crystal & space group & method & net moment [μB per atom] \\
\hline
zirconium carbide Zr$_{32}$C$_{31}$ & Pm$\bar{3}$m & DFT (r2SCAN) & 0.00 \\